{"compound": "Y5Au2Sb", "space_group": "I4/mcm, no. 140", "system": "neutral V_Sb center, 32-atom cell, chemical potentials of the pure elements", "method": "r2SCAN+D3(BJ)", "defect formation energy [eV]": 4.35}
{"compound": "K3Au3As2", "space_group": "R-3m, no. 166", "method": "DFT (r2SCAN)", "bulk modulus [GPa]": 26}
{"compound": "ScSeCl", "space_group": "Pmmn, no. 59", "method": "EV93", "mean electron mass [electron masses]": 1.55}
{"compound": "Y2NiF8", "space_group": "C2/m", "system": "(001) surface, 8.6 Å film", "method": "DFT (r2SCAN)", "largest spin moment on one atom [μB]": 1.757}
{"compound": "SrFeGa4", "space_group": "Pmma", "system": "Ge substituting for Ga (4-fold site), 1 in 16", "method": "PBEsol+DMFT", "largest lasting moment of a d shell in the paramagnet [μB]": 0.747, "largest instantaneous moment of a d shell [μB]": 1.852}
{"compound": "Zr4Ag3", "space_group": "I4/mmm, no. 139", "system": "(100) slab, 5.0 Å thick layer", "method": "r2SCAN+SOC", "calculated band gap [eV]": 0.00}
{"compound": "Eu2CN2Cl2", "space_group": "C2/m, no. 12", "system": "(100) slab, 9.4 Å thick layer", "method": "DFT (PBEsol)", "electron affinity [eV]": 1.53}
{"compound": "Ti3Rh", "space_group": "Cmcm", "system": "Ta substituting for Ti (site 1 of 2), 1 in 24", "method": "DFT (r2SCAN)", "substitution energy [eV]": 0.25}
{"compound": "NbW2Mo5", "space_group": "I4/mmm, no. 139", "system": "neutral V_Mo center (next to 8 Mo), 32-atom cell, chemical potentials of the pure elements", "method": "DFT (r2SCAN)", "defect formation energy [eV]": 3.93}
{"compound": "aluminum arsenide (AlAs)", "space_group": "P4_2/mnm, no. 136", "method": "N12-SX", "calculated widest gap near the Fermi level [eV]": 2.291, "calculated gap between filled and empty levels [eV]": 2.291, "observed": "AlAs (F-43m): band gap = 2.17 eV (300 K, indirect)"}
{"compound": "MgAuCu2", "space_group": "I4/mmm, no. 139", "method": "PET-OMAD-S (machine-learned potential)", "bulk modulus [GPa]": 117}
{"compound": "SrPb2SnO", "space_group": "P4/mmm, no. 123", "method": "DFT (LDA)", "bulk modulus [GPa]": 62}
{"compound": "Cu2HgGeSe2Te2", "space_group": "Fmm2", "method": "HSE12", "remark": "doubtful", "calculated band gap [eV]": 0.57}
{"compound": "Ti2Nb3N5", "space_group": "I4/mmm, no. 139", "system": "(110) slab, 6.5 Å thick layer", "method": "DFT (r2SCAN)", "density of states within about 0.2 eV of the Fermi level [states/eV per atom]": 0.578}
{"compound": "ordered Mg0.4Zn0.6S0.8Se0.2", "space_group": "Cm, no. 8", "method": "OFR2", "hole mass (harmonic mean over directions) [m_e]": 0.599}
{"compound": "ordered Mg0.2Zn0.8", "space_group": "C2/m, no. 12", "system": "Al_Zn center (site 1 of 2), 1 of 24 replaced", "method": "DFT (PBEsol)", "remark": "doubtful", "density of states within about 0.4 eV of the Fermi level [states/eV per atom]": 0.300}